Calculations on the recoil ejection of F from the surface of pristine Si(100) in the p(2×2) buckled-dimer reconstruction after an uptake of 6.8 HF nm⁻² (one trajectory with 8.629 eV imparted along the outward normal to the topmost atom, F, held to the surface by 1 F-Si bond, 1.18 nm² surface cell at 0 K) with r2SCAN molecular dynamics yield an instantaneous Ek of F in the surface-normal direction at 5.96 fs of 6.94 eV, an instantaneous Ek of F in the surface-normal direction at 12.88 fs of 4.73 eV, an instantaneous Ek of F in the surface-normal direction at 21.25 fs of 3.03 eV, an instantaneous Ek of F in the surface-normal direction at 30.25 fs of 2.01 eV, an instantaneous Ek of F in the surface-normal direction at 42.25 fs of 1.35 eV and an instantaneous Ek of F in the surface-normal direction at 57.25 fs of 0.94 eV.